Calculated properties

formula, case, functional, remark, result
bare AlN(10-10) surface, "ordered monolayer of the thiol C4H10S (R-SH → RS* + H*, R = butyl, H* on a surface anion), 4.32 molecules/nm², 2 per cell", rev-vdW-DF2, this kind of calculation missed its lab check; such changes were mostly too negative, "work function shift ΔΦ on coating (vacuum-level step, excluding band bending) -0.37 eV"
bare (1-102) surface of α-Al2O3, "ordered monolayer of the sulfonic acid C12H26O3S (R-SO3H → RSO3* + H*, R = dodecyl, H* on a surface anion), 4.11 molecules/nm², 1 per cell", BEEF-vdW on rev-vdW-DF2 geometries, this kind of calculation missed its lab check; such changes were mostly too negative, "work function shift ΔΦ on coating (vacuum-level step, excluding band bending) -1.11 eV"
clean Ni(111) single-crystal surface, "ordered monolayer of the carboxylic acid C7H5F9O2 (R-COOH → RCOO* + ½ H2, R = 1H,1H,2H,2H-perfluorohexyl), 2.75 molecules/nm², 1 per cell", r2SCAN+rVV10 on rev-vdW-DF2 geometries, this kind of calculation missed its lab check; such changes were mostly too negative, WF shift vs. uncoated substrate -0.43 eV
clean Pt(111) single-crystal surface, "ordered monolayer of the alcohol C8H18O (R-OH → RO* + ½ H2, R = octyl), 5 molecules/nm², 1 per cell", rev-vdW-DF2, this kind of calculation missed its lab check; such changes were mostly too negative, WF shift vs. uncoated substrate -1.31 eV
H-saturated diamond(111) with a single H bonded to each surface C atom, "ordered monolayer of the alkene C20H40 (C-H* + R-CH=CH2 → C-CH2CH2R*, R = octadecyl), 5.21 molecules/nm², 2 per cell", BEEF-vdW on rev-vdW-DF2 geometries, this kind of calculation missed its lab check; such changes were mostly too negative, "work function shift ΔΦ on coating (vacuum-level step, excluding band bending) -0.43 eV"
(111)-oriented germanium passivated with one hydrogen atom on each topmost atom, "ordered monolayer of the alkyne C10H18 (Ge-H* + R-C≡CH → Ge-CH=CHR*, R = octyl), 3.61 molecules/nm², 1 per cell", rev-vdW-DF2, this kind of calculation missed its lab check; such changes were mostly too negative, "work function shift ΔΦ on coating (vacuum-level step, excluding band bending) -0.87 eV"
bare TiN(100) surface, "ordered monolayer of the carboxylic acid C13H23F3O2 (R-COOH → RCOO* + ½ H2, R = 12,12,12-trifluorododecyl), 3.2 molecules/nm², 2 per cell", optB88-vdW on rev-vdW-DF2 geometries, this kind of calculation missed its lab check; such changes were mostly too negative; noisy by about 0.05 eV, WF shift vs. uncoated substrate 0.90 eV
clean Rh(111) single-crystal surface, "ordered monolayer of the phosphonic acid C6H7O3P (R-PO(OH)2 → RPO3H* + ½ H2, R = phenyl), 3.22 molecules/nm², 1 per cell", rev-vdW-DF2, this kind of calculation missed its lab check; such changes were mostly too negative, WF shift vs. uncoated substrate -1.63 eV
bare w-ZnO(10-10), "ordered monolayer of the thiol C11H22S (R-SH → RS* + H*, R = undec-10-enyl, H* on a surface anion), 3.98 molecules/nm², 2 per cell", optB88-vdW on rev-vdW-DF2 geometries, this kind of calculation missed its lab check; such changes were mostly too negative, "work function shift ΔΦ on coating (vacuum-level step, excluding band bending) -0.55 eV"
"bare tetragonal SrTiO3(001), SrO-ended", "ordered monolayer of the thiol C12H26S (R-SH → RS* + H*, R = dodecyl, H* on a surface anion), 3.3 molecules/nm², 1 per cell", r2SCAN+rVV10 on rev-vdW-DF2 geometries, this kind of calculation missed its lab check; such changes were mostly too negative, "work function shift ΔΦ on coating (vacuum-level step, excluding band bending) 2.58 eV"
bare anatase TiO2(101), "ordered monolayer of the carboxylic acid C8H8O2 (R-COOH → RCOO* + H*, R = benzyl, H* on a surface anion), 2.58 molecules per nm², 1 per cell", r2SCAN+rVV10 on rev-vdW-DF2 geometries, this kind of calculation missed its lab check; such changes were mostly too negative, "work function shift ΔΦ on coating (vacuum-level step, excluding band bending) -1.29 eV"
bare GaN(10-10) surface, "ordered monolayer of the carboxylic acid C7H5F9O2 (R-COOH → RCOO* + H*, R = 1H,1H,2H,2H-perfluorohexyl, H* on a surface anion), 2.43 molecules/nm², 2 per cell", optB88-vdW on rev-vdW-DF2 geometries, this kind of calculation missed its lab check; such changes were mostly too negative, "work function shift ΔΦ on coating (vacuum-level step, excluding band bending) -0.09 eV"
uncoated rutile-phase GeO2(110), "ordered monolayer of the phosphonic acid C18H39O3P (R-PO(OH)2 → RPO3H* + H*, R = octadecyl, H* on a surface anion), 3.74 molecules/nm², 2 per cell", r2SCAN+rVV10 on rev-vdW-DF2 geometries, "this kind of calculation missed its lab check; sensitive to the slab's thickness; such changes were mostly too negative; protons moved, so the layer isn't quite the equation's product", "work function shift ΔΦ on coating (vacuum-level step, excluding band bending) -2.50 eV"
bare NiAl(110) surface, "ordered monolayer of the alkyne C6H10 (R-C≡CH → RCC* + ½ H2, R = butyl), 3.46 molecules/nm², 2 per cell", rev-vdW-DF2, this kind of calculation missed its lab check; such changes were mostly too negative, WF shift vs. uncoated substrate -1.41 eV
"Si(111), with one OH on each top Si atom", "ordered monolayer of the silanetriol C10H7F17O3Si (O-H* + R-Si(OH)3 → O-Si(OH)2R* + H2O, R = 1H,1H,2H,2H-perfluorodecyl), 3.13 molecules/nm², 2 per cell", BEEF-vdW on rev-vdW-DF2 geometries, this kind of calculation missed its lab check; such changes were mostly too negative; the silanes aren't cross-linked, "work function shift ΔΦ on coating (vacuum-level step, excluding band bending) 0.91 eV"
clean Co(0001) single-crystal surface, "ordered monolayer of the phosphonic acid C6H6F9O3P (R-PO(OH)2 → RPO3H* + ½ H2, R = 1H,1H,2H,2H-perfluorohexyl), 3.81 molecules/nm², 2 per cell", r2SCAN+rVV10 on rev-vdW-DF2 geometries, this kind of calculation missed its lab check; such changes were mostly too negative, WF shift vs. uncoated substrate -0.37 eV
hydroxylated monoclinic HfO2 (-111) carrying terminal OH at 2.3 nm⁻² and bridging OH at 2.3 nm⁻², "ordered monolayer of the aminosilane C10H17NSi (O-H* + R-SiMe2(NMe2) → O-SiMe2R* + HNMe2, R = phenyl), 2.29 molecules/nm², 1 per cell", r2SCAN+rVV10 on rev-vdW-DF2 geometries, this kind of calculation missed its lab check; such changes were mostly too negative, "work function shift ΔΦ on coating (vacuum-level step, excluding band bending) -0.16 eV"
clean Ta(110) single-crystal surface, "ordered monolayer of the phosphonic acid C6H7O3P (R-PO(OH)2 → RPO3H* + ½ H2, R = phenyl), 3.72 molecules/nm², 2 per cell", r2SCAN+rVV10 on rev-vdW-DF2 geometries, "this kind of calculation missed its lab check; such changes were mostly too negative; a ring has leant over, and binds through its carbons", WF shift vs. uncoated substrate -1.14 eV
clean Ir(111) single-crystal surface, "ordered monolayer of the phosphonic acid C8H19O3P (R-PO(OH)2 → RPO3* + H2, R = octyl), 4.49 molecules/nm², 2 per cell", BEEF-vdW on rev-vdW-DF2 geometries, this kind of calculation missed its lab check; such changes were mostly too negative, WF shift vs. uncoated substrate -1.62 eV
bare MgO(100) surface, "ordered monolayer of the phosphonic acid C4H11O3P (R-PO(OH)2 → RPO3H* + H*, R = butyl, H* on a surface anion), 3.25 molecules/nm², 2 per cell", BEEF-vdW on rev-vdW-DF2 geometries, this kind of calculation missed its lab check; such changes were mostly too negative, "work function shift ΔΦ on coating (vacuum-level step, excluding band bending) 1.10 eV"
clean Pd(111) single-crystal surface, "ordered monolayer of the amine C10H6F17N (R-NH2 → RNH2*, R = 1H,1H,2H,2H-perfluorodecyl), 3.05 molecules/nm², 1 per cell", BEEF-vdW on rev-vdW-DF2 geometries, this kind of calculation missed its lab check; r2SCAN+rVV10's magnetism here may be an artefact; such changes were mostly too negative, WF shift vs. uncoated substrate -0.88 eV
clean W(110) single-crystal surface, "ordered monolayer of the thiol C6HF5S (R-SH → RS* + ½ H2, R = pentafluorophenyl), 4.04 molecules/nm², 2 per cell", optB88-vdW on rev-vdW-DF2 geometries, this kind of calculation missed its lab check; such changes were mostly too negative; noisy by about 0.05 eV, WF shift vs. uncoated substrate 0.02 eV
bare rutile SnO2(110), "ordered monolayer of the thiol C11H24S (R-SH → RS* + H*, R = undecyl, H* on a surface anion), 4.66 molecules per nm², 2 per cell", BEEF-vdW on rev-vdW-DF2 geometries, "this kind of calculation missed its lab check; sensitive to the slab's thickness; such changes were mostly too negative; may be far off, as the layer closes the slab's gap", "work function shift ΔΦ on coating (vacuum-level step, excluding band bending) -2.41 eV"
bare RuO2(110) surface, "ordered monolayer of the amine C18H39N (R-NH2 → RNH2*, R = octadecyl), 3.4 molecules/nm², 2 per cell", rev-vdW-DF2, "this kind of calculation missed its lab check; r2SCAN+rVV10's magnetism here may be an artefact; such changes were mostly too negative; without spin, though the layer may be magnetic", WF shift vs. uncoated substrate -1.92 eV